Simulation summary

DFT (PBE) gives tetragonal V3Mn3Ga2N2 (space group P-4m2, no. 115) (-1% (110) biaxial strain) a lattice strain Δd/d_0 of the (110) planes of 0.904 %. DFT (PBE) gives LiCu3 (space group I4/mmm) (-1% biaxial strain in the (110) plane) a lattice strain Δd/d_0 of the (110) planes of 0.830 %. DFT-LDA predicts that KMgSb (space group P4/nmm) (-1.5% biaxial strain in the (110) plane) has a lattice strain Δd/d_0 of the (110) planes of 0.889 %. DFT (PBE) predicts that HfZrTiSiO8 (space group I-4m2) (+2% biaxial strain in the (110) plane) has a lattice strain Δd/d_0 of the (110) planes of -2.338 %. DFT (PBE) predicts that ScMn5Sn2C2 (space group I4/mmm) (-0.75% biaxial strain in the (110) plane) has a lattice strain Δd/d_0 of the (110) planes of 0.980 %. r2SCAN meta-GGA gives Sr2FeNbO6 (space group P4/mmm) (+4.5% biaxial strain in the (110) plane) a lattice strain Δd/d_0 of the (110) planes of -2.949 %. DFT (PBEsol) gives SrPbRu2O6 (space group I-42m) (-1% biaxial strain in the (110) plane) a lattice strain Δd/d_0 of the (110) planes of 0.951 %. DFT (PBEsol) predicts that LaYSc2O6 (space group I-42m) (+0.5% biaxial strain in the (110) plane) has a lattice strain Δd/d_0 of the (110) planes of -0.406 %. DFT (PBE) gives tetragonal MnFe3 (space group P4/mmm, no. 123) (-2% (110) biaxial strain) a lattice strain Δd/d_0 of the (110) planes of 2.709 %. DFT (PBE) gives BaYAs (space group I4/mmm) (+2% biaxial strain in the (110) plane) a lattice strain Δd/d_0 of the (110) planes of -0.747 %. DFT (PBEsol) predicts that tetragonal InNaO (space group P4/mmm, no. 123) (+2.25% (110) biaxial strain) has a lattice strain Δd/d_0 of the (110) planes of -1.248 %. DFT (PBE) gives tetragonal Ni2PCl (space group P-4m2, no. 115) (+1.6% (110) biaxial strain) a lattice strain Δd/d_0 of the (110) planes of -2.753 %. r2SCAN meta-GGA predicts that tetragonal TiIrCo2 (space group P4/mmm, no. 123) (+1% (110) biaxial strain) has a lattice strain Δd/d_0 of the (110) planes of -0.595 %. DFT (PBEsol) predicts that stannite-type Ag2ZnSnS4 (-0.75% (110) biaxial strain) has a lattice strain Δd/d_0 of the (110) planes of 0.781 %.